DFT-PBEsol run on GaAlBi2 in R3m, Te substituting for Bi (next to 3 Al and 1 Ga), 1 in 14 finished: mean density of states in a window of roughly ±0.4 eV centred on EF = 0.137 states/eV per atom
DFT-HSE06 run on nickel(II) telluride (NiTe) in R3m, (11-20) slab, 10.3-Å-thick slab (remark: doubtful: it includes the strain energy of another functional's geometry) finished: specific surface energy = 0.35 J m⁻²
DFT-r2SCAN run on NiCs2H4 in I4/mmm finished: formation energy from the elements = -0.25 eV per atom
EAM (force field) run on CoCu5Al in I4mm (remark: without LO-TO splitting) finished: highest optical phonon frequency at Γ = 276 cm-1
DFT (LDA) run on Ni7SiAl8 in Fd-3m, distant dopant pair (remark: doubtful: it includes the strain energy of another functional's geometry) finished: energy of the pair relative to the two isolated defects = 0.406 eV
DFT-PBEsol run on Ni5ZrAs in P4/mmm, neutral Ni-on-Zr antisite defect, supercell size: 28 atoms finished: mean density of states in a window of roughly ±0.4 eV centred on EF = 0.615 states/eV per atom, spin polarisation near the Fermi level = -8.65 %, total magnetization of the cell = 0.538 Bohr magnetons, highest spin magnetic moment among all atomic sites = 0.353 Bohr magnetons
DFT-r2SCAN run on V5BGe3 in P6_3/mcm, Cr substituting for vanadium (8-fold site), 1/20 substitution finished: length of lattice vector a = 7.295 Å, c lattice constant = 4.895 Å, average bond length at the dopant site (8 nearest neighbors) = 2.500 Å, atomic volume change ΔΩ/Ω0 = -0.415 %
DFT-PBEsol run on CaSn2 in R-3m, (11-20) surface, 6.6 Å film finished: work function = 3.79 eV
MACE-MPA-0 (machine-learned potential) run on Zn4Cd6Se2Te5S3 in Pm finished: shear sound speed (polycrystalline) = 1.752 km s⁻¹, elastic Debye temperature θD = 189.7 K
DFT-HSE06 run on AuScCaSe3 in P2_1/m, K substituting for Ca, 1/4 substitution finished: calculated gap between the highest occupied and lowest unoccupied levels = 0.000 eV
v2-sregTM run on (10-10) GaInPt4Y2 surface in P-3m1, 11.5-Å-thick slab finished: mean density of states in a window of roughly ±0.2 eV centred on EF = 0.516 states/eV per atom
r2SCAN+D3(BJ)-ATM run on CaMgLa2 in P4/mmm, (110) surface, 11.3 Å film finished: mean density of states in a window of roughly ±0.2 eV centred on EF = 1.126 states/eV per atom